First-principles data

an isolated pair of neutral Be and Co atoms (lowest electronic state found, relative to the separate atoms) was studied in scalar-relativistic MP2 (remark: not checked against measurements), where its energy relative to the separated atoms at R = 0.1 Å equals 7789.0 eV, its energy relative to the separated atoms at R = 0.125 Å equals 5446.9 eV, its energy relative to the separated atoms at R = 0.15 Å equals 3988.0 eV, its energy relative to the separated atoms at R = 0.2 Å equals 2303.1 eV, its energy relative to the separated atoms at R = 0.25 Å equals 1416.0 eV and its energy relative to the separated atoms at R = 0.3 Å equals 916.9 eV.
Within scalar-relativistic LDA, a free pair of neutral calcium and lanthanum atoms (lowest state found, E(AB) − E(A) − E(B)) (remark: not checked against measurements) is found to have an energy relative to the separated atoms at R = 0.25 Å of 11330.5 eV, an energy relative to the separated atoms at R = 0.3 Å of 7270.8 eV, an energy relative to the separated atoms at R = 0.35 Å of 4904.1 eV, an energy relative to the separated atoms at R = 0.4 Å of 3451.3 eV, an energy relative to the separated atoms at R = 0.45 Å of 2514.5 eV and an energy relative to the separated atoms at R = 0.5 Å of 1859.1 eV.
Within scalar-relativistic r²SCAN, a free pair of neutral magnesium and xenon atoms (lowest state found, E(AB) − E(A) − E(B)) (remark: not checked against measurements) is found to have an energy relative to the separated atoms at R = 1.1 Å of 84.58 eV, an energy relative to the separated atoms at R = 1.2 Å of 60.70 eV, an energy relative to the separated atoms at R = 1.3 Å of 44.38 eV, an energy relative to the separated atoms at R = 1.4 Å of 32.66 eV, an energy relative to the separated atoms at R = 1.5 Å of 24.03 eV and an energy relative to the separated atoms at R = 1.6 Å of 17.64 eV.
Within scalar-relativistic CCSD(T), a free pair of neutral cesium and tungsten atoms (lowest state found, E(AB) − E(A) − E(B)) (remark: not checked against measurements; lacks spin-orbit coupling, which matters here; less sure, as one determinant describes the pair poorly) is found to have an energy relative to the separated atoms at R = 2.6 Å of -0.432 eV and an energy relative to the separated atoms at R = 2.8 Å of -0.923 eV.
Within scalar-relativistic CCSD(T), a free pair of neutral indium and lead atoms (lowest state found, E(AB) − E(A) − E(B)) (remark: not checked against measurements) is found to have an energy relative to the separated atoms at R = 0.9 Å of 548.0 eV, an energy relative to the separated atoms at R = 1 Å of 350.8 eV and an energy relative to the separated atoms at R = 1.1 Å of 226.5 eV.
Within scalar-relativistic LDA, an isolated pair of neutral P and Sr atoms (lowest electronic state found, relative to the separate atoms) (remark: not checked against measurements) is found to have an energy relative to the separated atoms at R = 1.8 Å of 3.038 eV, an energy relative to the separated atoms at R = 2 Å of 0.068 eV, an energy relative to the separated atoms at R = 2.2 Å of -1.236 eV and an energy relative to the separated atoms at R = 2.4 Å of -1.794 eV.
a free pair of neutral zinc and rhodium atoms (lowest state found, E(AB) − E(A) − E(B)) was studied in scalar-relativistic MP2 (remark: not checked against measurements), where its energy relative to the separated atoms at R = 2.2 Å equals -1.366 eV.
an isolated pair of neutral Li and Au atoms (lowest electronic state found, relative to the separate atoms) was studied in scalar-relativistic LDA (remark: not checked against measurements), where its energy relative to the separated atoms at R = 0.4 Å equals 743.4 eV, its energy relative to the separated atoms at R = 0.45 Å equals 532.6 eV, its energy relative to the separated atoms at R = 0.5 Å equals 389.4 eV, its energy relative to the separated atoms at R = 0.6 Å equals 219.5 eV, its energy relative to the separated atoms at R = 0.7 Å equals 130.2 eV and its energy relative to the separated atoms at R = 0.8 Å equals 79.36 eV.
Within scalar-relativistic Hartree-Fock, a free pair of neutral argon and zirconium atoms (lowest state found, E(AB) − E(A) − E(B)) (remark: not checked against measurements) is found to have an energy relative to the separated atoms at R = 0.6 Å of 775.6 eV, an energy relative to the separated atoms at R = 0.7 Å of 488.3 eV, an energy relative to the separated atoms at R = 0.8 Å of 317.0 eV, an energy relative to the separated atoms at R = 0.9 Å of 207.8 eV, an energy relative to the separated atoms at R = 1 Å of 137.7 eV and an energy relative to the separated atoms at R = 1.1 Å of 93.76 eV.
a free pair of neutral oxygen and sodium atoms (lowest state found, E(AB) − E(A) − E(B)) was studied in scalar-relativistic MP2 (remark: not checked against measurements; less sure, as one determinant describes the pair poorly), where its energy relative to the separated atoms at R = 1.1 Å equals 15.02 eV.
Within scalar-relativistic CCSD(T), an isolated pair of neutral Al and Zr atoms (lowest electronic state found, relative to the separate atoms) (remark: not checked against measurements) is found to have an energy relative to the separated atoms at R = 0.6 Å of 587.3 eV, an energy relative to the separated atoms at R = 0.7 Å of 354.1 eV, an energy relative to the separated atoms at R = 0.8 Å of 230.1 eV, an energy relative to the separated atoms at R = 0.9 Å of 156.6 eV, an energy relative to the separated atoms at R = 1 Å of 106.8 eV and an energy relative to the separated atoms at R = 1.1 Å of 71.67 eV.
Within scalar-relativistic r²SCAN, a free pair of neutral rubidium and silver atoms (lowest state found, E(AB) − E(A) − E(B)) (remark: not checked against measurements) is found to have an energy relative to the separated atoms at R = 2.2 Å of 0.402 eV, an energy relative to the separated atoms at R = 2.4 Å of -0.627 eV and an energy relative to the separated atoms at R = 2.6 Å of -1.169 eV.
Within scalar-relativistic ωB97M-V, a free pair of neutral lithium and mercury atoms (lowest state found, E(AB) − E(A) − E(B)) (remark: not checked against measurements) is found to have an energy relative to the separated atoms at R = 0.9 Å of 59.15 eV, an energy relative to the separated atoms at R = 1 Å of 38.89 eV, an energy relative to the separated atoms at R = 1.1 Å of 26.03 eV, an energy relative to the separated atoms at R = 1.2 Å of 17.76 eV, an energy relative to the separated atoms at R = 1.3 Å of 12.32 eV and an energy relative to the separated atoms at R = 1.4 Å of 8.641 eV.
Within scalar-relativistic LDA, a free pair of neutral calcium and niobium atoms (lowest state found, E(AB) − E(A) − E(B)) (remark: not checked against measurements) is found to have an energy relative to the separated atoms at R = 0.6 Å of 835.0 eV, an energy relative to the separated atoms at R = 0.7 Å of 507.3 eV, an energy relative to the separated atoms at R = 0.8 Å of 311.1 eV, an energy relative to the separated atoms at R = 0.9 Å of 190.5 eV, an energy relative to the separated atoms at R = 1 Å of 120.9 eV and an energy relative to the separated atoms at R = 1.1 Å of 77.91 eV.
a free pair of neutral sodium and lanthanum atoms (lowest state found, E(AB) − E(A) − E(B)) was studied in scalar-relativistic CCSD(T) (remark: not checked against measurements), where its energy relative to the separated atoms at R = 0.5 Å equals 1149.7 eV, its energy relative to the separated atoms at R = 0.6 Å equals 678.3 eV, its energy relative to the separated atoms at R = 0.7 Å equals 412.5 eV, its energy relative to the separated atoms at R = 0.8 Å equals 252.4 eV, its energy relative to the separated atoms at R = 0.9 Å equals 159.7 eV and its energy relative to the separated atoms at R = 1 Å equals 105.9 eV.
a free pair of neutral molybdenum and indium atoms (lowest state found, E(AB) − E(A) − E(B)) was studied in scalar-relativistic ωB97M-V (remark: not checked against measurements), where its energy relative to the separated atoms at R = 0.8 Å equals 586.2 eV, its energy relative to the separated atoms at R = 0.9 Å equals 357.7 eV, its energy relative to the separated atoms at R = 1 Å equals 227.8 eV, its energy relative to the separated atoms at R = 1.1 Å equals 149.8 eV, its energy relative to the separated atoms at R = 1.2 Å equals 100.4 eV and its energy relative to the separated atoms at R = 1.3 Å equals 67.99 eV.
Within scalar-relativistic CCSD(T), a free pair of neutral chromium and indium atoms (lowest state found, E(AB) − E(A) − E(B)) (remark: not checked against measurements) is found to have an energy relative to the separated atoms at R = 0.3 Å of 7642.3 eV, an energy relative to the separated atoms at R = 0.35 Å of 5144.2 eV, an energy relative to the separated atoms at R = 0.4 Å of 3594.8 eV, an energy relative to the separated atoms at R = 0.45 Å of 2596.8 eV, an energy relative to the separated atoms at R = 0.5 Å of 1925.1 eV and an energy relative to the separated atoms at R = 0.6 Å of 1048.0 eV.
a free pair of neutral zinc and indium atoms (lowest state found, E(AB) − E(A) − E(B)) was studied in scalar-relativistic ωB97M-V (remark: not checked against measurements), where its energy relative to the separated atoms at R = 0.7 Å equals 680.7 eV, its energy relative to the separated atoms at R = 0.8 Å equals 419.7 eV, its energy relative to the separated atoms at R = 0.9 Å equals 266.4 eV, its energy relative to the separated atoms at R = 1 Å equals 169.7 eV, its energy relative to the separated atoms at R = 1.1 Å equals 106.6 eV and its energy relative to the separated atoms at R = 1.2 Å equals 67.64 eV.
a free pair of neutral helium and antimony atoms (lowest state found, E(AB) − E(A) − E(B)) was studied in scalar-relativistic Hartree-Fock (remark: not checked against measurements), where its energy relative to the separated atoms at R = 0.35 Å equals 617.2 eV, its energy relative to the separated atoms at R = 0.4 Å equals 438.7 eV, its energy relative to the separated atoms at R = 0.45 Å equals 321.7 eV, its energy relative to the separated atoms at R = 0.5 Å equals 242.8 eV, its energy relative to the separated atoms at R = 0.6 Å equals 147.8 eV and its energy relative to the separated atoms at R = 0.7 Å equals 93.90 eV.
Within scalar-relativistic CCSD(T), an isolated pair of neutral Sb atoms (lowest electronic state found, relative to the separate atoms) (remark: not checked against measurements) is found to have an energy relative to the separated atoms at R = 0.9 Å of 481.2 eV, an energy relative to the separated atoms at R = 1 Å of 304.7 eV, an energy relative to the separated atoms at R = 1.1 Å of 194.1 eV, an energy relative to the separated atoms at R = 1.2 Å of 125.4 eV, an energy relative to the separated atoms at R = 1.3 Å of 82.11 eV and an energy relative to the separated atoms at R = 1.4 Å of 54.24 eV.
a free pair of neutral sulfur and barium atoms (lowest state found, E(AB) − E(A) − E(B)) was studied in scalar-relativistic MP2 (remark: not checked against measurements), where its energy relative to the separated atoms at R = 0.9 Å equals 246.8 eV, its energy relative to the separated atoms at R = 1 Å equals 169.5 eV, its energy relative to the separated atoms at R = 1.1 Å equals 116.8 eV, its energy relative to the separated atoms at R = 1.2 Å equals 79.75 eV, its energy relative to the separated atoms at R = 1.3 Å equals 53.19 eV and its energy relative to the separated atoms at R = 1.4 Å equals 34.74 eV.
Within scalar-relativistic r²SCAN, a free pair of neutral rhodium and rhenium atoms (lowest state found, E(AB) − E(A) − E(B)) (remark: not checked against measurements) is found to have an energy relative to the separated atoms at R = 0.9 Å of 390.3 eV and an energy relative to the separated atoms at R = 1 Å of 232.5 eV.
Within scalar-relativistic ωB97M-V, a free pair of neutral cobalt and lanthanum atoms (lowest state found, E(AB) − E(A) − E(B)) (remark: not checked against measurements) is found to have an energy relative to the separated atoms at R = 0.3 Å of 9205.8 eV, an energy relative to the separated atoms at R = 0.35 Å of 6170.0 eV, an energy relative to the separated atoms at R = 0.4 Å of 4318.6 eV, an energy relative to the separated atoms at R = 0.45 Å of 3040.5 eV, an energy relative to the separated atoms at R = 0.5 Å of 2163.2 eV and an energy relative to the separated atoms at R = 0.6 Å of 1173.8 eV.
Within scalar-relativistic ωB97M-V, a free pair of neutral molybdenum and thallium atoms (lowest state found, E(AB) − E(A) − E(B)) (remark: not checked against measurements) is found to have an energy relative to the separated atoms at R = 0.9 Å of 451.3 eV and an energy relative to the separated atoms at R = 1 Å of 283.1 eV.